Simulation summary

GaAlO3 [C2/c], (22-1) surface; r2SCAN; E_surf: 1.37 J m-2
Na4Li3Ba8AgTe8F8 [No. 111], (110)-oriented surface; r2SCAN+rVV10; E_surf: 0.69 J m-2
AgInSiS4 [No. 82], (301)-oriented surface; r2SCAN; E_surf: 0.46 J m-2
K2NbO3F [I4mm], (100) surface; r2SCAN; E_surf: 0.63 J m-2